Calculated properties

Within r2SCAN with spin–orbit coupling, holes in Mg9Si5 (P63/m) (remark: The undoped crystal's own electrons and holes change the coefficient by 10 μV/K or more up to 10¹⁹ per cm³ at 300 K, up to 10¹⁹ at 600 K and up to 10²⁰ at 900 K, and the second set's often at heavier doping and lower temperature too. Those values, of which some even have their sign reversed, hang on the gap, and on giving electrons and holes the same relaxation time. r2SCAN usually makes a gap too narrow. HSE06 gives these bands a gap of 0.17 eV) is found to have a maximum power factor divided by relaxation time at 900 K of 74 ×10¹⁰ W/(m K² s).
Within r2SCAN+rVV10, a Ti3B4(001) [Immm]/HfO2(111) [Fm-3m] stack is found to have a dipole potential step across the interface of 0.62 eV.
AlO4P (P21) was studied in DFT-r2SCAN (remark: signs depend on the cell's orientation), where its electro-optic coefficient r12 equals -0.18 pm/V and its electro-optic coefficient r43 equals 0.06 pm/V.
Mg3Ir2PdIn3 (P-62m) was studied in DFT-r2SCAN, where its main component Vzz of the EFG tensor at Ir equals 3.36 ×10²¹ V/m² and its EFG asymmetry (Ir) equals 0.00.
As measured, GaInO6Zn3 (amorphous) has an optical gap of 2.95 eV (298 K, nominal target composition, film Zn content differs, Tauc plot). GaInO6Zn3 (R3m) was studied in GW (G0W0@r2SCAN), where its computed Eg^dir equals 3.47 eV, its computed band gap in the presence of spin-orbit coupling equals 3.45 eV and its computed direct gap Eg,dir with spin-orbit coupling included equals 3.45 eV.
Within DFT-r2SCAN, Fe3ORh (Pm-3m) is found to have a bulk-to-shear modulus ratio of 15.4, a transverse sound velocity of 1.11 km/s, an average sound velocity of 1.27 km/s and a TD of 166 K.
CaTiS3 (Pnma) was studied in r2SCAN with spin–orbit coupling (remark: The undoped crystal's own electrons and holes change the coefficient by 10 μV/K or more up to 10¹⁸ per cm³ at 600 K and up to 10¹⁹ at 900 K, and the second set's often at heavier doping and lower temperature too. Those values, of which some even have their sign reversed, hang on the gap, and on giving electrons and holes the same relaxation time. r2SCAN usually makes a gap too narrow. HSE06 gives these bands a gap of 1.00 eV), where its Seebeck coefficient along b at zero doping and T = 900 K equals -63 uV/K.
the 2D heterostructure PbBi2Te4/GaTe was studied in r2SCAN+rVV10 with HSE06 band edges, where its barrier height for electrons going from the bottom layer to the top layer equals -1.476 eV.
Holes in Ca2SrTe3 (P-3m1) was studied in HSE06 with spin–orbit coupling, where its thermoelectric power at 300 K and a carrier density of 1e+21 cm⁻³ equals 21 uV/K.
AuCMn2 (R-3m) was studied in r2SCAN with spin–orbit coupling, where its orbital moment μL of Mn for spins parallel to the c axis equals 0.015 Bohr magnetons, its orbital moment μL of C for spins parallel to the c axis equals -0.001 Bohr magnetons, its mL(Mn) with spins along the a direction equals -0.012 Bohr magnetons and its mL(C) with spins along the a direction equals -0.002 Bohr magnetons.
Fe5GaP (P4/mmm) was studied in r2SCAN with spin–orbit coupling, where its MAE per unit volume equals 0.37 MJ/m³ and its anisotropy energy E_ani equals 0.040 meV per magnetic atom.
Within DFT-r2SCAN, PtGe2 (Pnnm) is found to have a lowest bulk plasmon energy of 17.27 eV and a width of the hyperbolic region of 0.12 eV.
the Bi2O2Se(112) [I4/mmm]/BN(110) [F-43m] heterojunction was studied in r2SCAN+rVV10 with HSE06 band edges, where its barrier height for electrons going from the substrate to the film equals -2.19 eV.
Electrons in ScSe3Sn (Cmc21) was studied in HSE06 with spin–orbit coupling, where its thermoelectric power at 300 K and a carrier density of 1e+21 cm⁻³ equals 4 uV/K.
Within r2SCAN with spin–orbit coupling, MgMnZn4 (F-43m) is found to have a MAE per unit volume of -0.16 MJ/m³ and an anisotropy energy E_ani of -0.092 meV per magnetic atom.
Within DFT-r2SCAN, IrMo4Zr9 (P63/mmc) is found to have a main component Vzz of the EFG tensor at Ir of 35.9 ×10²¹ V/m², an EFG asymmetry (Ir) of 0.00, a modulus of the iridium nuclear quadrupole coupling e²Qq/h of 709 MHz and a highest ν_NQR(Ir) of 354 MHz.
Within DFT-r2SCAN, Li3NaS6U2 (C2/m) is found to have an atomic volume of 21 Å3/atom.
Within DFT-r2SCAN, CaHgSiO4·H2O (Cc) is found to have a main component Vzz of the EFG tensor at Hg of -52.0 ×10²¹ V/m² and an EFG asymmetry (Hg) of 0.25.
Within DFT-r2SCAN, the 193Ir Mössbauer spectrum of Sr2PdIrO6 (C2/m) is found to have a ΔEQ(Ir) of -3.06 mm/s, a main component Vzz of the EFG tensor at Ir of -19.7 ×10²¹ V/m² and an EFG asymmetry (Ir) of 0.18.
Within DFT-HSE06, interstitial Fe in cubic Sc2O3 (Ia-3) (remark: further charges may be stable) is found to have a ZPL energy for hole capture by the +1 charge state of 3.01 eV, a Franck–Condon shift for hole capture at charge +1 of 0.93 eV, a mean phonon energy ħω for hole capture at q = +1 of 70 meV, a lower bound to the Huang-Rhys S factor for hole capture at a centre in charge state +1 of 13.2, a crossing-point barrier for nonradiative multiphonon hole capture by the center in charge state +1 of 1.17 eV and a PL peak position for radiative hole capture by the +1 charge state of 2.09 eV.
La_Ba in BaO7Si2Zn2 (Cmcm) (optimal growth conditions for forming the defect) was studied in r2SCAN with HSE06 band edges (remark: further charges may be stable), where its defect formation enthalpy with the Fermi energy at midgap equals 0.03 eV.
Within r2SCAN with spin–orbit coupling, Co6FeNi2Y3 (R-3m) is found to have an orbital moment μL of Fe for spins parallel to the c axis of 0.056 Bohr magnetons.
Within r2SCAN+rVV10 with HSE06 band edges, the FeS2(100) [Pa-3]/AlGaAs2(001) [P-4m2] [zincblende (100)] heterojunction (remark: this method missed its lab check) is found to have a barrier height for holes going from the film to the substrate of -1.23 eV and a barrier height for electrons going from the substrate to the film of -0.74 eV.
Co2La2O3Se2 (I4/mmm) was studied in r2SCAN shifted to the HSE06 gap, where its zero-frequency electronic refractive index equals 2.31, its high-frequency dielectric constant equals 5.35, its refractive index n (λ = 589 nm) equals 2.39, its optical birefringence (λ → ∞) equals 0.094, its birefringence at 589 nm equals 0.110 and its Abbe value equals 24.
Within r2SCAN with HSE06 band edges, Si on Mg's site in akimotoite (MgSiO3) (R-3) (in the growth that favours it most) is found to have a formation energy in the +1 charge state with the Fermi level at the valence band maximum of -0.66 eV.
Within r2SCAN+rVV10 shifted to the HSE06 gap, C17H8F3N5 (P-1) is found to have an α_dir(589 nm) of 20 per μm.
AgFeO3 (R-3) was studied in DFT-r2SCAN, where its spin-wave stiffness equals 635 meV Å² and its exchange stiffness coefficient equals 14 pJ/m.
Within r2SCAN+rVV10 with HSE06 band edges, PtSe2(0001) [P-3m1] deposited on PbS(111) [Fm-3m] (remark: this method failed a lab check: a barrier's change between two metals on one substrate) is found to have an electron Schottky barrier of 0.32 eV and a hole Schottky barrier of -0.02 eV.
Within DFT-r2SCAN, As2Ca2Zn (Cmc21) is found to have a polaronic hole mass of 0.49 m_e.
Within DFT-r2SCAN, HfInRh (P-62m) is found to have an elastic constant C33 of 195 GPa.
Ir2Pt2Rh (C2/m) was studied in DFT-r2SCAN, where its main component Vzz of the EFG tensor at Ir equals -1.24 ×10²¹ V/m², its EFG asymmetry (Ir) equals 0.90, its modulus of the iridium nuclear quadrupole coupling e²Qq/h equals 24.4 MHz and its highest ν_NQR(Ir) equals 13.7 MHz.
Within r2SCAN+rVV10 and r2SCAN, wurtz-kesterite Ag2CdS4Sn is found to have a polaronic hole mass of 1.3 m_e.